Within RPBE, the (001) surface of Ni₂CuZn (P4/mmm) (slab: large) is found to have an adsorption energy of C by RPBE of 0.91 eV, an adsorption energy of O by RPBE of -0.10 eV and an adsorption energy of C less that of O by RPBE of 1.01 eV. The (112̄0) surface of Ni₂Ga₂Ge (P3m1) was studied in RPBE, where its adsorption energy of C by RPBE equals 3.58 eV, its adsorption energy of CH3 by RPBE equals 0.99 eV and its adsorption energy of C less that of CH3 by RPBE equals 2.59 eV. The (100) surface of W₂AlGeSi₂ (Aem2) (slab: large) was studied in RPBE, where its adsorption energy of C by RPBE equals 1.66 eV, its adsorption energy of O by RPBE equals -1.08 eV and its adsorption energy of C less that of O by RPBE equals 2.74 eV. The (101̄0) surface of Pr₄Ni₂₅ (P6/mmm) was studied in RPBE, where its adsorption energy of C by RPBE equals 1.16 eV. The (112) surface of Mn2Ni4GaSn (P4/mmm) was studied in RPBE, where its adsorption energy of C by RPBE equals 2.02 eV, its adsorption energy of O by RPBE equals -0.08 eV and its adsorption energy of C less that of O by RPBE equals 2.10 eV. Within RPBE, the (100) surface of ε-FeSi (P2₁3) is found to have an adsorption energy of C by RPBE of 2.46 eV. Within RPBE, the (111) surface of ErCu4Ag (F-43m) is found to have an adsorption energy of C by RPBE of 3.26 eV. RuIn15Sb16 (I-4m2) was studied in RPBE (remark: +2.42 eV on another face), where its adsorption energy of C by RPBE equals 2.94 eV.